DFT results

DFT-r2SCAN gives Ti$_3$TaC in C2/m a theoretical density of 7.39 g cm⁻³, a signed distance to the hull of all other phases (positive above) of 100 meV per atom, an energy of cohesion of 6.28 eV atom⁻¹ and a density of states at the Fermi energy of 1.02 per eV per atom.